the Langmuir–Hinshelwood step N(CH3)2* + NH3* → HN(CH3)2* + NH2* on Mo(111) was studied in r2SCAN+rVV10//rev-vdW-DF2 (remark: not checked against measurements), where its ΔrE for separately adsorbed species equals -0.04 eV. The etch step (*N)2(*NH)SiCl + HF(g) + H2O(g) → (*N)2(*NH)SiF + HCl(g) + H2O(g) (HF replacing Cl, with H2O as the proton's relay) on (0001) surface of β-Si3N4 terminated by NH2 (6.0 nm⁻²) and NH (6.0 nm⁻²) (1.50 nm² cell) was studied in transition-state theory on HSE06-D3(BJ)//r2SCAN+rVV10 with a CCSD(T) cluster correction (remark: r2SCAN+rVV10 missed its lab check on barriers), where its log10 of the forward rate constant (s⁻¹) at 25 °C, starting from the adsorbed reactant equals -19.2, its log10 of the forward rate constant (s⁻¹) at 250 °C, starting from the adsorbed reactant equals -5.3 and its log10 of the forward rate constant (s⁻¹) at 600 °C, starting from the adsorbed reactant equals 2.1. Within HSE06 hybrid DFT, O at an interstitial site in amorphous In-Zn oxide (In:Zn = 1:3 at. ratio) (at a site where it rests at charge 0 as a peroxide ion, with O bonded to Zn at 1.94 Å, In at 2.17 Å, and O bonded to Zn at 1.98 Å, In at 2.24 Å, In at 2.63 Å, Fermi level at the conduction band minimum, against ½O2) (remark: a learned potential made the glass; not checked against measurements, and a related check on crystals missed; one site in one model) is found to have an E_form, charge state 0 of 0.95 eV. the Si-terminated CoSi2(111) slab with Nb substituted at one Si site 6.1 Å below the surface was studied in rev-vdW-DF2 (remark: this method missed its lab check on pure metals; the thin clean slab is slightly more stable with its upper planes slid), where its substitutional energy of Nb at the Si site (μ_Nb and μ_Si from the pure solids) equals 0.44 eV.